* amorphous InGaZnO4 (cooled at 3 K/ps), O atom (neighbours Ga at 1.88 Å (which has 4 O), Zn at 1.93 Å (4 O), Zn at 2.08 Å (4 O), Zn at 2.11 Å (4 O); 2.5 Å from the defect) at an O vacancy (charge +2; the missing O was bonded to 1 In, 1 Ga and 2 Zn; nearest metals Zn at 2.1 Å, In at 2.2 Å, Zn at 2.3 Å, Ga at 2.6 Å and Ga at 3.6 Å): r²SCAN ΔSCF (remark: not checked against measurements; a learned potential made the glass; includes a lasting rearrangement of the glass; without the cell's charged background, about 0.2 eV higher per unit of positive charge) core-level O 1s binding-energy shift (relative to its element's mean in the defect-free film) 0.10 eV